Computed values

Sb in place of one Rh atom in the top plane of the Rh(110) surface was studied in rev-vdW-DF2 (remark: this method missed its lab check on pure metals), where its reaction energy of Sb-for-Rh substitution by SbH<sub>3</sub> gas, with 3/2 H<sub>2</sub>(g) and solid Rh as by-products equals -3.95 eV and its ΔE<sub>seg</sub> (this site minus the equivalent site at 5.2 Å depth) equals -2.19 eV. Ta in place of one Si atom in the top plane of the Si-terminated tetragonal MoSi2(112) surface was studied in RPBE on rescaled rev-vdW-DF2 geometries (remark: the same calculation in rev-vdW-DF2 missed its lab check on pure metals), where its substitution energy of Ta for Si relative to bulk Ta and bulk Si equals 1.36 eV and its ΔE<sub>seg</sub> (this site minus the equivalent site at 4.4 Å depth) equals -0.20 eV. S substituting for one Co atom at a depth of 4.3 Å in Co/Si-terminated CoSi(100) (S relaxes off the site) was studied in r²SCAN+rVV10 on rescaled rev-vdW-DF2 geometries (remark: the same calculation in rev-vdW-DF2 missed its lab check on pure metals; the slab may have a lower magnetic state; the clean slab may be magnetic), where its substitutional defect formation energy E<sub>f</sub> (μ_S from gas-phase H<sub>2</sub>S minus H<sub>2</sub>, μ_Co from the ferromagnetic elemental solid) equals 4.74 eV. Within rev-vdW-DF2, the Al<sub>3</sub>Ti(110) slab with one Ag atom substituted at the Ti site 1.3 Å below its Al-terminated surface (Ag relaxes off the site) (remark: this method missed its lab check on pure metals) is found to have a substitution energy of Ag for Ti relative to bulk Ag and bulk Ti of 1.44 eV and a ΔE<sub>seg</sub> (this site minus the equivalent site at 4.0 Å depth) of -0.01 eV.